Calculated properties

formula, space group, case, functional, remark, result
AlMo, P2/m, -, GGA-PBEsol, -, density 6.709 g cm⁻³; mean nearest-neighbour (NN) spacing 2.645 Å; unit-cell edge length a 2.696 Å; unit-cell parameter b 4.501 Å; unit-cell edge length c 7.555 Å; conventional unit-cell parameter β 95.31 °
BiSnCuAu, P3m1, -, PET-OMAD-S (machine-learned potential), -, volume 22 Å^3/atom
Na2LiF3, P-3m1, "(10-10) surface, 11.0 Å film", PBE+D4, -, valence band maximum below the vacuum level 6.7 eV
Ta2GeSi3, Amm2, "(010) surface plane, slab thickness = 4.6 Å", GGA-PBEsol, -, surface formation energy 2.1 J/m2
sulvanite-type copper tantalum sulfide, -, -, r²SCAN, -, static relative permittivity 6
NiFeB, -, "film, in (010) orientation,, approximately 8 Å in thickness, {100}-oriented in the parent tetragonal frame, manganese in place of the outermost iron", r²SCAN, -, electronic density of states near the Fermi level (within about 0.2 eV) 0.406 states/eV per atom; spin polarisation of the electronic states near the Fermi level -45.42 %; largest atomic spin magnetic moment 3.473 Bohr magnetons
SnSi7C8, F-43m, -, LDA, -, density 3.968 g cm⁻³; mean nearest-neighbour (NN) spacing 1.889 Å; unit-cell edge length a 8.831 Å; average bond length from C to its 4 closest atoms 1.913 Å
WMo, Cmmm, "(100) surface, 11.1 Å film", GGA-PBEsol, -, electronic density of states near the Fermi level (within about 0.2 eV) 0.909 states/eV per atom
CsKO, F-43m, "neutral K vacancy, 48-atom cell, from the pure elements", PET-OMat-S (machine-learned potential), -, energy of formation -0.3 eV
CsHClF, Ima2, "Se substituting for Cl, 1 in 8", r²SCAN+D4, doubtful: it includes the strain energy of another functional's geometry, substitutional energy 3.2 eV
Zn2Cu5, R-3m, "substitutional Mn impurity at the Zn site, 12.5% Mn-doped", GGA-PBE, -, electronic density of states near the Fermi level (within about 0.4 eV) 0.348 states/eV per atom; spin polarisation of the electronic states near the Fermi level -12.01 %; total spin magnetic moment of the cell 3.024 Bohr magnetons; largest atomic spin magnetic moment 3.095 Bohr magnetons
Ta2W2GeSi7, Cm, "neutral Si vacancy (site 4 of 7), 36-atom cell", r²SCAN, -, "avg. 1NN radial relaxation around the defect (+ outward, − inward) -0.009 Å; greatest distance moved by any host atom 0.179 Å"
C16 CuAl2, -, "(101) surface plane, slab thickness = 9.4 Å", PET-OMat-S (machine-learned potential), -, surface formation energy 1.1 J/m2
w-BN, P63mc, "neutral H interstitial, 36-atom cell", WC, -, total spin magnetic moment of the cell 1 Bohr magnetons; largest atomic spin magnetic moment 0.151 Bohr magnetons
pyrite-type zinc diselenide, Pa-3, "(110) surface plane, slab thickness = 8.8 Å", PBE+D3(BJ), -, valence band maximum below the vacuum level 5.1 eV
MoWS2Te2, P-6m2, "neutral Te vacancy, under -0.75% of biaxial strain in the (0001) plane (on the ordered crystal's own axes), 24-atom cell, from the pure elements", PBE+D3(BJ), -, energy of formation 1.8 eV